DFT results

When Ni2GeO4 in Fd-3m (spins ferromagnetic) is calculated with PBE0, the total magnetic moment per atom is 0.57 μB/atom.

We ran LDA on Sn₄ZrS₂Se₈ in P-3m1, no. 164 (at 6 GPa) and found that its computed bandgap energy is 0.00 eV.

When CSi₅ in P3m1, no. 156 is calculated with GFN1-xTB (tight binding), the second-order elastic constant C44 is 45.15 GPa, the Poisson's ratio (Hill) is 0.293, the H_V (empirical estimate) is 6.632 GPa, the v_L (polycrystal) is 8.074 km/s, the transverse elastic wave velocity in the polycrystal is 4.365 km/s and the θ_D from elastic constants is 550.4 K.

We ran PBEsol on ScInAl₂O₆ in R3, no. 146 and found that its second-order elastic constant C33 is 308.9 GPa, its second-order elastic constant C44 is 92.92 GPa, its Poisson's ratio (Hill) is 0.294, its v_L (polycrystal) is 8.206 km/s, its transverse elastic wave velocity in the polycrystal is 4.433 km/s and its θ_D from elastic constants is 676.8 K.

We ran SevenNet-l3i5 (machine-learned potential) on Fe₂Ni₅ in C2/m, no. 12 and found that its G_H is 67.81 GPa, its VRH-averaged elastic modulus E is 177.6 GPa, its Poisson's ratio (Hill) is 0.309, its v_L (polycrystal) is 5.298 km/s, its transverse elastic wave velocity in the polycrystal is 2.784 km/s and its θ_D from elastic constants is 416.9 K.

We ran PBEsol0 on HfSnS₂Se₂ in P3m1, no. 156 (-1.5% (0001) biaxial strain) and found that its computed bandgap energy is 1.89 eV.

We ran r2SCAN on SiGe in P63/mmc and found that its DOS near E_F (about ±0.2 eV) is 0.341 states/eV per atom and its energy relative to the R-3m phase is 459.1 meV/atom.

We ran MACE-MPA-0 (machine-learned potential) on K₂ClBr in R-3m, no. 166 (+1.6% (0001) biaxial strain, out-of-plane dimension fixed) and found that its total energy per atom referenced to zero strain is 2.123 meV/atom and its half-trace of the in-plane stress tensor (compression negative) is 0.589 GPa.

We ran PBE+D3(BJ) on In₆TeSe₂S₃ in Cm, no. 8 and found that its V/N is 28.8 Å³ per atom.

When a sheet of BiSbSe3 (+1.5% biaxial strain in its plane) is calculated with PBEsol, the electron affinity χ is 5.29 eV.

When half-Heusler LuPtBi in F-43m, no. 216 is calculated with MACE-MPA-0 (machine-learned potential), the bulk modulus B is 105 GPa.

When TaNbC₂ in P4/mmm, no. 123 is calculated with r2SCAN, the DOS near E_F (about ±0.2 eV) is 0.321 states/eV per atom and the Fermi-surface average of v_F is 8.945 10⁵ m/s.

When Cd₇S₆Se in R3m, no. 160 is calculated with Stillinger-Weber (force field), the bulk modulus B is 60 GPa.

When SnCdO2 in Cm (Cm order with 33% unlike pairs) is calculated with PBE, the formation energy per atom is -1.11 eV/atom.

We ran PBE on ScAlN₂ in P4/mmm, no. 123 and found that its V/N is 10.2 Å³ per atom.

We ran SevenNet-l3i5 (machine-learned potential) on K₂TaNbO₆ in R3m, no. 160 and found that its formation energy per atom is -2.56 eV/atom.